Calculated properties

| Crystal | Case | Theory | Remark | Result |
|---|---|---|---|---|
| isolated system of one neutral nitrogen atom and one neutral manganese atom | lowest-energy state found, with respect to the isolated atoms | scalar-relativistic r2SCAN | not checked against measurements | pair interaction energy at an interatomic distance of 0.4 Å 733.2 eV; pair interaction energy at an interatomic distance of 0.45 Å 532.6 eV; pair interaction energy at an interatomic distance of 0.5 Å 385.8 eV; pair interaction energy at an interatomic distance of 0.6 Å 201.1 eV; pair interaction energy at an interatomic distance of 0.7 Å 105.2 eV; pair interaction energy at an interatomic distance of 0.8 Å 55.88 eV |
| a 3-atom Ti cluster on bare GaAs(110) | lowest form found, including any reaction with the surface | r2SCAN+rVV10 | an atom lies within the surface; it reacts with the surface, and a lower structure may well be missing | minimum Ti–Ti distance within the cluster 2.65 Å; distance to the nearest surface As atom 2.45 Å; cluster charge by Bader (QTAIM) partitioning 3.73 e; cluster net spin magnetic moment from Hirshfeld analysis 1.8 Bohr magnetons; cluster/support interaction energy with the isolated cluster kept at its adsorbed geometry (positive for attraction) 10.59 eV |
| a-Si3N4 with 4.3 NH2/nm² and 4.3 NH/nm² | etch step (*N)3Si(NH2) + HF(g) + NH3(g) → (*N)2SiF(NH2) + *NH + NH3(g) (HF breaking the Si-N back bond, with NH3 as the proton's relay), initial d(Si-N) = 1.72, 1.75, 1.77, 1.77 Å at the reacting Si, 1.77 Å bond broken, cell area 1.16 nm² | RPBE//r2SCAN+rVV10 | r2SCAN+rVV10 missed its lab check on barriers; its edge-sharing tetrahedra may be unusually reactive; one patch of a glass that a learned potential made; one site of one small amorphous model; the surface is metastable, as it has a lower form | E_act (adsorbed reactants → TS) 2.11 eV; TS energy relative to isolated reactants 1.43 eV; reverse barrier height measured from the adsorbed product state 2.09 eV |
| vacancy of Ba paired with a vacancy of O at the 180° domain wall on (100) in tetragonal BaTiO3 | epitaxially strained to SrTiO3 along a and b, q = 0, defect sites (0, 0, 0) and (-0.5, -0.5, 0) in the nonpolar reference cell, 1 complex per 65 Å² of DW, DW constrained to migrate as a flat plane | HSE06 on r2SCAN+rVV10 geometries | not checked against measurements; the defect partly reverses its neighbours; may not be converged with the cell's length | barrier to the wall stepping through the defect in the more favourable direction 0.223 eV; activation energy of the single wall step that crosses the defect, taken in the harder direction 0.237 eV; largest overall uphill energy for the domain wall to get past the defect, easier of the two directions 0.472 eV; largest overall uphill energy for the domain wall to get past the defect, harder of the two directions 0.506 eV |
| clean TiN(100) | inhibitor layer of pyridine (bound by pyridine → C5H4N* + ½ H2), A = 1.78 nm² per cell | RPBE//r2SCAN+rVV10 | r2SCAN+rVV10 missed its lab check on layers' densities and losses; its electronic state is in doubt | saturation coverage, until sites run out or further molecules gain over 0.5 eV less than the first 3.9 molecules per nm² |
| gaseous MnCp⁺ | cation of: (cyclopentadienyl)manganese | ωB97M-V//ωB97X-D3(BJ) | - | multiplicity of the electronic ground state 6 |
| isolated system of one neutral argon atom and one neutral lanthanum atom | lowest electronic state found, unrestricted calculation | scalar-relativistic r2SCAN | - | ⟨S²⟩ at 3.25 Å 3.75; ⟨S²⟩ at 3.5 Å 3.75 |
| molecular N2 interstitial defect in a-InGaZnO4 cooled at a rate of 3 K ps⁻¹ | void-adjacent site where it sits as molecular N2 in charge state 0, neither N bonded to a metal, E_F at the CBM, relative to N2 gas | DD-PBE0 | a learned potential made the glass; not checked against measurements; without dispersion; one site in one model; includes a lasting rearrangement of the glass | ΔE_f (charge 0) 1.23 eV |